DFT results

An O atom (bonded to 1 In, 1 Ga and 2 Zn; 2.81 Å from the defect) at interstitial H (charge +1; as a hydroxyl; nearest metals Zn at 2.5 Å, Zn at 2.6 Å, In at 2.7 Å, Zn at 2.9 Å and Zn at 3.0 Å) in melt-quenched amorphous InGaZnO4 (quench rate 3 K/ps) was studied in r²SCAN (remark: not checked against measurements; a learned potential made the glass; without the cell's charged background, about 0.2 eV higher per unit of positive charge; with the core hole its sign may differ), where its initial-state O 1s binding-energy shift (relative to its element's mean in the defect-free film) equals 0.32 eV and its initial-state O 1s binding-energy shift (relative to the same atom without the defect) equals 0.03 eV.
Within ωB97M-V//ωB97X-D3(BJ), the gas-phase ion-pair formation e⁻ + Mo(NMe2) → Mo⁺ + NMe2⁻ + e⁻ (remark: not checked against measurements) is found to have a thermochemical threshold energy at 0 K of 8.63 eV.
Ni on Ga's site in wurtzite GaN (space group P63mc) (charge -1, spin 1, about C1 symmetry, nucleus: Ga with 4 N at 1.90 to 1.96 Å, 3.15 Å from the atom with the most spin) was studied in DD-PBE0 on HSE06 geometries (remark: the isotropic part lacks core polarization), where its isotropic ⁶⁹Ga hyperfine coupling a equals 14.7 MHz and its axial ⁶⁹Ga hyperfine coupling b (A∥ = a + 2b) equals 0.96 MHz.
an isolated pair of neutral Ar and Hg atoms (lowest electronic state found, relative to the separate atoms) was studied in scalar-relativistic PBE0 (remark: not checked against measurements), where its interaction energy (0.7 Å apart) equals 676.4 eV, its interaction energy (0.8 Å apart) equals 407.5 eV, its interaction energy (0.9 Å apart) equals 253.0 eV, its interaction energy (1 Å apart) equals 162.7 eV, its interaction energy (1.1 Å apart) equals 107.7 eV and its interaction energy (1.2 Å apart) equals 72.73 eV.